Calculated properties

We ran DFT (r2SCAN) on LaWO4Cl (P21/c) and found that its G-modulus is 34 GPa and its E is 88 GPa. When tetragonal Cs12HfSiTe2F16 (P4/mmm) is calculated with r2SCAN+rVV10, the G-modulus is 13 GPa and the E is 34 GPa. We ran DFT (r2SCAN) on CsNiV3O9 (P-6c2) and found that its G-modulus is 25 GPa and its E is 65 GPa. When hexagonal TaWC2 (P63/mmc) is calculated with DFT (r2SCAN), the G-modulus is 246 GPa and the E is 599 GPa.